## TlGa4AlP6 [P3m1]
PET-OMat-S (machine-learned potential) results
incompressibility: 70 GPa

## monoclinic CsLiZrBr4Cl2 [C2, #5]
PET-MAD-S 1.6 (machine-learned potential) results
incompressibility: 12 GPa

## monoclinic Sc4Ga7Si [Cm, #8]
PET-OMAD-S (machine-learned potential) results
incompressibility: 77 GPa

## Sr4N2ClI [R-3m]
PET-OMat-S (machine-learned potential) results
incompressibility: 43 GPa